Computed values

At the r2SCAN+rVV10 level, hexagonal NbN (10-10) on a cubic NbRuSb (110) substrate (remark: this method failed a lab check: work of separation) shows a work of separation of 2.54 J/m².